According to LDA+U, the cubic Co₄InO₈ (001) surface [No. 216] (d_slab = 12.2 Å) has a magnetization M of 0.14 μ_B/atom.
At the r2SCAN0 level, SrMgCuF8 [Cm] shows a magnetization M of 0.09 μ_B/atom.
According to rMS-RPBEl, Ca2CoTeO6 [P21/c] has a magnetization M of 0.30 μ_B/atom.
At the PBEsol level, rhombohedral SrPuO₄ [No. 166] shows a magnetization M of 0.33 μ_B/atom.
At the PBEsol level, a sheet of RhMn3Te8 [R-3m] (1 layer) shows a magnetization M of 0.72 μ_B/atom.
According to r2SCAN, the (110) surface of Fe4PdNi5 [Pmmm] (8.2 Å film) has a magnetization M of 1.57 μ_B/atom.
At the mBEEF level, the orthorhombic CrSbS₃ (001) surface [No. 62] (d_slab = 12.5 Å) shows a magnetization M of 0.60 μ_B/atom.
According to r2SCAN, hexagonal CaMg₆Gd [No. 187] has a magnetization M of 1.03 μ_B/atom.
At the r2SCAN level, a film, in (001) orientation, of TiIn (~10 Å thick ({10-10} of the parent hexagonal lattice), outermost In replaced by Ga) shows a magnetization M of 0.73 μ_B/atom.
According to r2SCAN+SOC, Ba2CaRuFe2O9 [P-3m1] has a magnetization M of 0.78 μ_B/atom.
At the r2SCAN+rVV10 level, the cubic NaRhF₆ (001) surface [No. 225] (d_slab = 12.5 Å) shows a magnetization M of 0.25 μ_B/atom.
According to LDA, tetragonal Co₄Zn [No. 87] has a magnetization M of 1.14 μ_B/atom.
At the HSEsol level, CuNiV2O7 [Cc] shows a magnetization M of 0.27 μ_B/atom.
According to PBEsol, the (0001) surface of Mn2PtNi9 [P-3m1] (18.4 Å film) has a magnetization M of 1.05 μ_B/atom.
According to PBEsol, the (100) surface of MgCeSn2 [I-42m] (8.2 Å film) has a magnetization M of 0.23 μ_B/atom.
According to HSE06+D3(BJ), a sheet of VPt4S3Se7 [Cm] (2 layers) has a magnetization M of 0.07 μ_B/atom.
According to MS1, a film, in (0001) orientation, of Cr₂Mn (approx. thickness: 12 Å, orientation: {111} (parent cubic basis), substitution: W for outermost Cr) (remark: doubtful) has a magnetization M of 0.29 μ_B/atom.
At the r2SCAN level, cubic NbCo₄Ag [No. 216] shows a magnetization M of 0.97 μ_B/atom.
According to r2SCAN, tetragonal CoAgCu₄ [No. 99] has a magnetization M of 0.30 μ_B/atom.
At the r2SCAN level, the (110) surface of β-Co2As2O7 [C2/m] (5.0 Å film) shows a magnetization M of 0.55 μ_B/atom.
At the PBEsol level, the rhombohedral Mn₂Fe₄Co (11-20) surface [No. 160] (d_slab = 3.6 Å) (remark: doubtful) shows a magnetization M of 1.91 μ_B/atom.
At the r2SCAN level, the orthorhombic Co₃Si (110) surface [No. 63] (d_slab = 14.2 Å) shows a magnetization M of 0.92 μ_B/atom.
According to WC, a film, in (100) orientation, of Rh₂Ge (approx. thickness 11 Å, Co instead of the outermost Rh) has a magnetization M of 0.18 μ_B/atom.
At the HSE12 level, the tetragonal CoNi₅ (110) surface [No. 123] (d_slab = 6.9 Å) (remark: doubtful: the run may have ended in a false, metastable or unconverged electronic or spin state) shows a magnetization M of 1.10 μ_B/atom.
At the vdW-DF level, an atomically thin sheet of orthorhombic CoTeBr [No. 59] (N = 2 layers) shows a magnetization M of 0.00 μ_B/atom.
At the PBEsol level, the trigonal PdNi₅ (10-10) surface [No. 164] (d_slab = 4.4 Å) shows a magnetization M of 0.67 μ_B/atom.
According to vdW-DF, a film, in (100) orientation, of Ir₄Al (approx. thickness: 9 Å, orientation: {310} (parent cubic basis), substitution: Co for outermost Ir) has a magnetization M of 0.27 μ_B/atom.
At the vdW-DF-C09 level, the tetragonal Co₄Ni (110) surface [No. 87] (d_slab = 7.7 Å) shows a magnetization M of 1.49 μ_B/atom.
At the PBEsol+SOC level, TbNiSb2 [P4/nmm] shows a magnetization M of 1.45 μ_B/atom.
According to PBEsol, tetragonal ScMnRuSi₂ [No. 119] has a magnetization M of 0.53 μ_B/atom.
According to HSE06, the cubic Fe₃Ge (311) surface [No. 221] (d_slab = 6.5 Å) has a magnetization M of 2.09 μ_B/atom.
At the r2SCAN+rVV10 level, the monoclinic RbCrI₃ (100) surface [No. 12] (d_slab = 20.4 Å) shows a magnetization M of 0.80 μ_B/atom.